Simulation summary

* HoCo₃B₂ (P6/mmm, no. 191): DFT (r2SCAN) mass density 9.48 g/cc, decomposition energy ΔE_d (compound minus competing phases) 17 meV/atom, N(E_F) 0.32 per eV per atom
* LiZnInP₂ (P4̄m2, no. 115), temperature: 300, mass of: Li, mass: 63.5: Boltzmann equation in r2SCAN, with Li's mass set to 63.5 directionally averaged κ_L at 300 K from the r2SCAN phonon BTE with one element's mass altered 8.26 W/mK, largest principal value of the r2SCAN BTE lattice thermal conductivity tensor at 300 K with the mass of one element artificially altered 8.79 W/mK, lowest directional κ_L at 300 K (r2SCAN, phonon BTE, mass of one element altered) 7.21 W/mK, lattice thermal conductivity anisotropy κ_max/κ_min at 300 K with one element's mass changed (BTE, r2SCAN) 1.22, r2SCAN BTE isotope-pure κ_ph at T = 300 K, averaged over directions, with one element assigned a different mass 8.73 W/mK, mean fractional linewidth ⟨Γ/ω⟩ at T = 300 K from the phonon BTE (r2SCAN, one element assigned a different mass) 1.18 %
* RbTlAl₂O₄ (Pbca, no. 61): DFT (r2SCAN) calculated bandgap 3.5 eV
* Sr₂CdBi₂ (Cmc2₁, no. 36), (021) slab: r2SCAN+rVV10 (remark: may be polar) surface energy per unit area 0.7 J/m2
* Ti₂N₂F (I4/mmm, no. 139): DFT-PBEsol cell volume per atom 10 Å³ per atom
* TiSn₃O₈ (Immm, no. 71): hybrid DFT (HSE06) ΔH_f -2.0 eV/atom
* NaCaMgAlS₄ (Pc, no. 7), (110) slab: DFT (r2SCAN) surface energy per unit area 0.5 J/m2
* La₄NdRu₄As₂P₂O₆ (I4/mmm, no. 139): DFT (r2SCAN) cell volume per atom 18 Å³ per atom
* GeBrF (Pna21): DFT (r2SCAN) ΔH_f -1.4 eV/atom
* ordered Mg₀.₅Cd₀.₅In (F4̄3m, no. 216): r2SCAN+rVV10 mass density 6.45 g/cc, decomposition energy ΔE_d (compound minus competing phases) 113 meV/atom, cohesion energy 2.07 eV/atom, N(E_F) 0.39 per eV per atom
* Nb6VAl (R-3m): a learned potential, on a structure that the potential relaxed and DFT didn't MLIP-relaxed volume (no DFT relaxation) 17.03 Å³ per atom, MLIP formation energy (MLIP-relaxed structure, no DFT relaxation) -0.057 eV/atom, MLP-predicted formation energy with respect to competing phases for a structure relaxed by the MLP only, without DFT 68 meV/atom
* Cu3AgP8 (P1): DFT (r2SCAN) elastic shear modulus 37 GPa, Young's modulus of elasticity 94 GPa